- O at the bcc Mo Σ11 (332)[1-10] symmetric tilt boundary, 1 solute atom per 0.93 nm²: r2SCAN meta-GGA (remark: this method missed its lab check) segregation energy at the most stable site, relative to an interstitial site in bulk Mo (negative = favorable segregation) -2.60 eV